{"formula": "amorphous HfO2 with 6.7 OH per nm²", "case": "surface O atom (bonded to H and 2 Hf, and to Zr of the adsorbate; 1.1 Å below the adsorbate-free surface's top heavy atom) beside the adsorbed product of the step O-H* + Zr(NMe2)4 → O-Zr(NMe2)3* + HNMe2, coverage 0.84 per nm²", "xc": "HSE06 ΔSCF on r2SCAN+rVV10 geometries", "remark": "its lab check passed, but had no case like this; one small patch, and a learned potential made the glass; the product may have lower forms", "binding energy Eb of the oxygen 1s level with respect to the vacuum level of the surface without adsorbates (calibrated to one measured line) [eV]": 536.86, "O 1s BE shift from the substrate signal [eV]": 2.51}
{"formula": "low-cristobalite SiO₂ (101) facet terminated by single silanols at 4.9/nm²", "case": "surface O atom (bonded to H and Si, and to Fe of the adsorbate; level with the adsorbate-free surface's top heavy atom) beside the adsorbed product of the step O-H* + Fe(iPr-amd)2 → O-Fe(iPr-amd)* + HiPr-amd (iPr-amd = N,N'-diisopropylacetamidinato), coverage 0.61 per nm²", "xc": "HSE06 ΔSCF on r2SCAN+rVV10 geometries", "remark": "its lab check passed, but had no case like this; the product may have lower forms; less sure, as electrons probably drifted into a level that the hole pulls down", "binding energy Eb of the oxygen 1s level with respect to the vacuum level of the surface without adsorbates (calibrated to one measured line) [eV]": 539.12, "O 1s BE shift from the substrate signal [eV]": 1.17}